[RPBE on r2SCAN+rVV10 geometries] one Au atom on free-standing pristine monolayer 1H-MoS₂, at 2% biaxial tension (remark: not checked against measurements): permeation barrier across the sheet, referenced to the landing site = 5.31 eV
[rev-vdW-DF2] one Sn atom on a substrate-free 1H-TaS₂ single layer with an isolated S vacancy in the upper atomic plane of S (remark: not checked against measurements): Ea for penetration of the sheet from above, from the landing site = 4.66 eV, penetration barrier from below, relative to the landing site = 4.31 eV
[rev-vdW-DF2 on r2SCAN+rVV10 geometries] one Sr atom on free-standing monolayer 1H-MoS2 with two S vacancies, one in each face and as close as they can be (remark: not checked against measurements): permeation barrier across the sheet, referenced to the landing site = 6.93 eV
[r2SCAN+rVV10] Fe single atom + V_Se(top) in free-standing 1T-PtSe₂ monolayer (remark: not checked against measurements; an electronic state is unsure; from below, a trap on the path costs more to leave; assumes that the spin changes freely; leaving the opening costs more): Ea for penetration of the sheet from above, from the landing site = 1.81 eV, penetration barrier from below, relative to the landing site = 0.60 eV
[HSE06+rVV10 on r2SCAN+rVV10 geometries] free-standing monolayer 1H-MoS₂ with one Re_Mo substitutional defect and one adsorbed In atom (remark: not checked against measurements): permeation barrier across the sheet, referenced to the landing site = 5.53 eV
[HSE06+rVV10 on r2SCAN+rVV10 geometries] one platinum atom on an unsupported 1H-WSe₂ monolayer with two neighbouring columns of selenium removed (remark: not checked against measurements; leaving the opening costs more): permeation barrier across the sheet, referenced to the landing site = 0.84 eV
[r2SCAN+rVV10] one Ru atom on free-standing monolayer 1H-MoS2 with one S vacancy in the upper face, at 2% biaxial tension (remark: not checked against measurements; from below, a trap on the path costs more to leave; assumes that the spin changes freely): Ea for penetration of the sheet from above, from the landing site = 3.23 eV, penetration barrier from below, relative to the landing site = 1.28 eV
[rev-vdW-DF2 on r2SCAN+rVV10 geometries] single W atom on free-standing graphene with a 3-atom vacancy cluster (trivacancy) (remark: not checked against measurements; may not be converged; leaving the opening costs more): permeation barrier across the sheet, referenced to the landing site = 0.33 eV
[RPBE on r2SCAN+rVV10 geometries] h-BN monolayer, free-standing, with a 21.8° tilt grain boundary of 5- and 7-membered rings with like-atom B-B bonds, and one Bi atom (remark: not checked against measurements; assumes that the spin changes freely): Ea for penetration of the sheet from above, from the landing site = 7.13 eV, penetration barrier from below, relative to the landing site = 7.13 eV
[RPBE on r2SCAN+rVV10 geometries] single Ru atom on free-standing graphene with a 3-atom vacancy cluster (trivacancy) (remark: not checked against measurements; leaving the opening costs more): permeation barrier across the sheet, referenced to the landing site = 0.56 eV
[r2SCAN+rVV10] isolated Ir atom on free-standing monolayer 1H-MoS₂ stretched biaxially by 6%, with two closest-spaced S vacancies on opposite faces (remark: not checked against measurements; assumes that the spin changes freely): permeation barrier across the sheet, referenced to the landing site = 0.35 eV
[r2SCAN+rVV10] Pd/GaS monolayer with one upper-face S monovacancy (one Pd atom, no substrate) (remark: not checked against measurements; from below, a trap on the path costs more to leave): Ea for penetration of the sheet from above, from the landing site = 3.08 eV, penetration barrier from below, relative to the landing site = 0.39 eV
[rev-vdW-DF2] one Rh atom on free-standing monolayer 1H-TaS2 with two S vacancies, one in each face and as close as they can be (remark: not checked against measurements; leaving the opening costs more): permeation barrier across the sheet, referenced to the landing site = 1.56 eV
[r2SCAN+rVV10] one Li atom on free-standing monolayer 1T-HfSe2 with one Se vacancy in the upper face (remark: not checked against measurements; may not be converged; a trap on the path costs more to leave): Ea for penetration of the sheet from above, from the landing site = 1.49 eV, penetration barrier from below, relative to the landing site = 1.76 eV
[r2SCAN+rVV10] one V atom on free-standing monolayer 1T-HfSe2 with two Se vacancies, one in each face and as close as they can be (remark: not checked against measurements; the top is a crossing of two electronic states; the empty opening is metastable; assumes that the spin changes freely): permeation barrier across the sheet, referenced to the landing site = 1.13 eV, through-plane migration barrier across the sheet from the deepest site = 1.33 eV
[r2SCAN+rVV10] one V atom on a free-standing 1H-WS₂ sheet with an isolated W vacancy (remark: not checked against measurements; a trap on the path costs more to leave; leaving the opening costs more): permeation barrier across the sheet, referenced to the landing site = 0.01 eV
[rev-vdW-DF2 on r2SCAN+rVV10 geometries] one Au atom on free-standing monolayer 1T-HfS2 with one S vacancy in the upper face (remark: not checked against measurements): Ea for penetration of the sheet from above, from the landing site = 3.63 eV, penetration barrier from below, relative to the landing site = 0.94 eV
[r2SCAN+rVV10] one W atom on free-standing monolayer 1T-PtS2 with one S vacancy in the upper face (remark: not checked against measurements; a trap on the path costs more to leave; from below, a trap on the path costs more to leave; assumes that the spin changes freely): Ea for penetration of the sheet from above, from the landing site = 2.66 eV, penetration barrier from below, relative to the landing site = 0.40 eV
[RPBE on r2SCAN+rVV10 geometries] isolated Li atom on substrate-free 1H-MoTe₂ single layer with a through-thickness Te divacancy, one Te atom missing from each face at the same lateral site (remark: not checked against measurements): permeation barrier across the sheet, referenced to the landing site = 1.55 eV
[r2SCAN+rVV10] single Ga adatom on suspended graphene with a tetravacancy made by removing one C atom and its three neighbours, each of its 6 edge atoms terminated by one H (remark: not checked against measurements): permeation barrier across the sheet, referenced to the landing site = 1.56 eV
[rev-vdW-DF2 on r2SCAN+rVV10 geometries] single Au adatom on free-standing pristine monolayer h-BN under 2% biaxial tensile strain (remark: not checked against measurements): permeation barrier across the sheet, referenced to the landing site = 7.95 eV
[HSE06+rVV10 on r2SCAN+rVV10 geometries] Li adatom on free-standing graphene with a 21.8° tilt grain boundary of pentagon-heptagon pairs (remark: not checked against measurements): permeation barrier across the sheet, referenced to the landing site = 3.43 eV
[r2SCAN+rVV10] one Cs atom on free-standing monolayer 1H-MoS2 with a vacancy of one Mo and all its six S neighbours (remark: not checked against measurements; the empty opening is metastable; assumes that the spin changes freely): permeation barrier across the sheet, referenced to the landing site = 1.93 eV
[HSE06+rVV10 on r2SCAN+rVV10 geometries] one Ti atom on free-standing pristine monolayer 1H-MoSe2 (remark: not checked against measurements; a trap on the path costs more to leave; assumes that the spin changes freely): permeation barrier across the sheet, referenced to the landing site = 0.86 eV